DFT results

Q: What does DFT (r2SCAN) give for PbCrO3 (space group Pm-3m)?
A: The energy of formation is -1.7 eV per atom.

Q: What does hybrid DFT (HSE06) give for HgK2SnTe4 (space group I-42m)?
A: The calculated band gap is 1.3 eV.

Task: estimate the DFT (r2SCAN) result for B2LaOs2 (space group I4/mmm).
Answer: net moment 0.0 μB per atom

Task: estimate the DFT (r2SCAN) result for CoMn2Ni (space group Imm2).
Answer: density 7.79 g/cm³, energy above competing phases 115 meV/atom, cohesive energy 4.10 eV/atom and states at Fermi level 0.55 per eV per atom

Task: estimate the hybrid DFT (HSE06) result for BiCaLi (space group F-43m).
Answer: calculated least direct gap 1.94 eV

Q: What does r2SCAN+U+rVV10 give for Cl4MnNi (space group P2_12_12)?
A: The energy of formation is -1.3 eV per atom.

Task: estimate the DFT (r2SCAN) result for Mn5N3 (space group I4/mmm).
Answer: volume 11 Å³ per atom

Task: estimate the DFT (r2SCAN) result for SrIr3Ga2 (space group P6/mmm).
Answer: volume 18 Å³ per atom

Q: What does DFT (r2SCAN) give for RbNaTe (space group P4/nmm)?
A: The volume is 38 Å³ per atom.

Q: What does DFT (r2SCAN) give for AlBa2CuMn2P4 (space group P4_2/nmc)?
A: The net moment is 0.0 μB per atom.

Task: estimate the hybrid DFT (HSE06) result for Ca2P2Se6 (space group P21/c).
Answer: calculated band gap 3.1 eV

Task: estimate the r2SCAN+U result for Cr4F12Na3 (space group R-3).
Answer: volume 13 Å³ per atom